Simulation summary

## initially bare amorphous HfO2, then modified (added HBr: 5.0 per nm²), recoil ejection of H2O from the surface, kick along the outward normal to the group H2O as a whole, which has 1 O-Hf bond to the surface and whose O lies 3.60 Å below the highest atom, 1.19 nm² cell at 0 K, one trajectory after a recoil of 4.162 eV
r2SCAN molecular dynamics results
remark: may be off, as the trajectory didn't conserve energy well; a learned potential made the glass
H₂O height at 146.87 fs relative to its initial position: 3.51 Å
H₂O height at 177.6 fs relative to its initial position: 4.02 Å
H₂O height at 207.6 fs relative to its initial position: 4.51 Å
H₂O height at 236.1 fs relative to its initial position: 5.01 Å